Computed values

Within rev-vdW-DF2, the band of the Si-O stretch of O bonded to Hf and Si (mixed with the Hf-O stretch of O bonded to Hf and Si; one mode per cell) at the reacting site before the step O-HfCl3* + MeOH → O-HfCl2(OMe)* + HCl (earlier: HfCl4 binds at O-H and loses Cl as HCl) on OH-terminated α-cristobalite SiO2(101) with 4.9 single Si-OH groups per nm² (cell area 1.6 nm²) (remark: not checked against measurements) is found to have a surface-normal component of the infrared intensity per cell of 330 km/mol. silver substituting for cobalt at the coincidence interface between Si-terminated CoSi2(111) and Ta-terminated WC-type TaN(0001) (most stable site, solute coverage 1 atom per 0.86 nm², 7:12 coincidence cell, 10.9° rotation, TaN strained -2.2% and -2.2%) was studied in DFT (r2SCAN) (remark: an idealized interface, with no sites tried inside the TaN), where its nearest Si neighbor distance of the Ag solute equals 2.47 Å, its nearest Ta neighbor distance of the Ag solute equals 2.85 Å, its Bader partial charge of the Ag impurity atom equals -0.58 e and its Ag solute Voronoi volume equals 15.4 Å^3. An O atom (bonded to 2 In and 2 Zn; 3.15 Å from the defect) at an O vacancy holding one H (charge +1; as H on metal; the missing O was bonded to 4 In; nearest metals In at 2.0 Å, In at 2.0 Å, In at 2.3 Å, In at 3.6 Å and In at 3.6 Å) in amorphous phase of In-Ga-Zn-O with 5:1:3 cation stoichiometry was studied in DFT (r2SCAN) (remark: not checked against measurements; a learned potential made the glass; without the cell's charged background, about 0.2 eV higher per unit of positive charge; with the core hole its sign may differ), where its O 1s XPS binding energy shift (initial-state approximation) referenced to the mean of all O sites in the defect-free film equals -0.02 eV and its ΔE_B(O 1s, initial state) with respect to the same site in the defect-free cell equals 0.11 eV. Within TASK, substitutional C at the Si site near the interface between SiO2 and the polar faces of 4H-SiC (depth 2.3 Å in a-SiO2 from interface 2 with the C face (000-1) of 4H-SiC, site with 4 O neighbours) (remark: one site in one model; shallow levels aren't counted; includes a wider rearrangement of the stack; involves a charge that breaks a bond of the interface's own) is found to have a stable charge state in the p-type limit (E_F at the top of the 4H-SiC valence band) of 1 e and a most stable charge state when E_F lies at the CBM of 4H-SiC of -2 e. A Zn atom (bonded to 5 O; 3.85 Å from the defect) at an O vacancy (charge +2; the missing O was bonded to 3 Ga; nearest metals Ga at 1.9 Å, Ga at 2.8 Å, Ga at 2.9 Å, Ga at 3.1 Å and Ga at 3.6 Å) in amorphous Ga-Zn oxide (Ga:Zn = 5:1) was studied in DFT (r2SCAN) (remark: such values missed their lab check; a learned potential made the glass; includes a lasting rearrangement of the glass), where its QCC C_Q for Zn-67 equals 22.0 MHz and its asymmetry parameter η of the electric field gradient tensor equals 0.61. The reaction H2O(g) + CH3* → OH* + CH4(g) (exchange with a surface group; the molecule's H atom bonds to the surface group's C atom, and the rest of the molecule stays on the surface) at a surface Ga atom on otherwise adsorbate-free GaN(10-10) surface (neighbouring N atom carrying H, lateral cell area 1.32 nm²) was studied in rev-vdW-DF2//r2SCAN+rVV10 (remark: not checked against measurements), where its energy of reaction between isolated reactants and isolated products equals -0.77 eV. The Mg_B defect in hexagonal boron nitride (net magnetization 1 μB (q = 0), 0 μB (q = -1)) was studied in DFT (r2SCAN) (remark: it has rearranged away from the named sites; such values missed their lab check), where its PL band width W(0 K) for electron capture by the 0 state equals 0.44 eV and its FWHM at 0 K of the luminescence from hole capture by a centre of charge -1 equals 0.39 eV. Within DFT-PBEsol, TaAl3 (I4/mmm) (D022 structure, in compression along [100], other stresses relaxed) (remark: not checked against measurements) is found to have a compressive σ_ideal (Cauchy stress, first peak) of 19.5 GPa and a compressive strain (L_0 − L)/L_0 at the stress peak of 11 %. the complex formed between WOF4 and SiH3 prior to the gas-phase abstraction yielding WOF3 and SiH3F (multiplicity = 2) was studied in r2SCAN-D4//ωB97X-D3(BJ) (remark: not checked against measurements; strong spin-orbit coupling is left out), where its 298 K enthalpy referenced to the isolated reactants equals -22.8 kJ mol⁻¹. N diffusion along the (21-31) twin boundary in hcp Ru was studied in DFT-PBEsol (remark: the same calculation in r2SCAN missed its lab check), where its ΔE for moving the solute from its most stable bulk Ru site to the segregation site (negative = downhill) equals -1.74 eV. Within PBEsol on r2SCAN geometries, vacancy-mediated migration of Ga in tetragonal titanium tantalum nitride (TiTaN2) (I41/amd, #141) (ordered-alloy cell, substitutional defect at N as a complex with a N monovacancy) (remark: the same calculation in r2SCAN missed its lab check; diffusion in real samples may be far faster) is found to have an equilibrium-vacancy diffusion activation energy with the chemical potential set by N2 of 4.69 eV. Within HSE06 on r2SCAN+rVV10 geometries, a free-standing ZrO2 slab (parent phase: polar orthorhombic Pca21, orientation: (010), cation layers: 6) (polar axis along c, 2 HF adsorbed on each surface per 27 Å² cell) (remark: not checked against measurements; the bare film is only metastable; sensitive to the arrangement of H) is found to have a change in ionization potential relative to the bare film (from the bulk VBM, averaged over both surfaces) of 0.36 eV.